Computed values

DFT (r2SCAN) run on ordered InTe0.5S0.5, 2D form (remark: doubtful: it includes the strain energy of another functional's geometry) finished: ΔE_mix vs. isostructural 2D InS and 2D InTe = 4.942 meV per atom